Calculated properties

- PtTe2 in P-3m1: r2SCAN+D3(BJ) cell parameter a 4.038 Å, c 5.289 Å; vs measured: a = 4.01, c = 5.201 Å (CdI2 type)
- K3TaO8 in I-42m, Rb substituting for K (8-fold site), 1 in 6: PBEsol cell parameter a 6.819 Å, c 7.850 Å, ⟨dNN⟩ (dopant site, 8-fold coordination) 2.802 Å, lattice volume change on a per-atom basis 2.317 %